Simulation summary

## an isolated pair of neutral Lu and Ir atoms, lowest electronic state found, head-on collision, by centre-of-mass energy
scalar-relativistic MP2 results
remark: not checked against measurements; lacks spin-orbit coupling, which matters here; less sure, as one determinant describes the pair poorly; far from CCSD(T), as second order isn't enough
distance of closest approach (at 10 eV): 1.546 Å
distance of closest approach (at 30 eV): 1.401 Å

## free pair of neutral chromium and barium atoms, lowest-energy electronic solution found, head-on encounter, energy as ECM
scalar-relativistic CCSD(T) results
remark: not checked against measurements
distance of closest approach (at 1 eV): 2.347 Å
distance of closest approach (at 30 eV): 1.403 Å
distance of closest approach (at 100 eV): 1.111 Å
distance of closest approach (at 300 eV): 0.867 Å
distance of closest approach (at 1000 eV): 0.618 Å
distance of closest approach (at 3000 eV): 0.4424 Å

## free pair of neutral oxygen and gallium atoms, lowest-energy electronic solution found, head-on encounter, energy as ECM
scalar-relativistic PBE0 results
remark: not checked against measurements
distance of closest approach (at 1 eV): 1.305 Å
distance of closest approach (at 3 eV): 1.260 Å
distance of closest approach (at 10 eV): 1.157 Å
distance of closest approach (at 30 eV): 1.006 Å
distance of closest approach (at 100 eV): 0.789 Å
distance of closest approach (at 300 eV): 0.579 Å

## free pair of neutral tellurium and lanthanum atoms, lowest-energy electronic solution found, head-on encounter, energy as ECM
scalar-relativistic MP2 results
remark: not checked against measurements
distance of closest approach (at 1 eV): 2.118 Å
distance of closest approach (at 3 eV): 2.052 Å
distance of closest approach (at 100 eV): 1.326 Å
distance of closest approach (at 300 eV): 1.026 Å
distance of closest approach (at 1000 eV): 0.748 Å
distance of closest approach (at 3000 eV): 0.537 Å